We ran PBEsol ΔSCF on r2SCAN geometries on Nb on Hf's site next to a vacancy of O in monoclinic HfO2 in P21/c (charge +1, on the O site with 4 Hf at 2.14 to 2.25 Å, atom: Nb with 6 O at 1.93 to 2.25 Å, part of the defect) (remark: such values missed their lab check, which had only other elements) and found that its Nb 3d core-level binding energy shift relative to substitutional Nb on the Hf site in charge state +1 is -1.32 eV.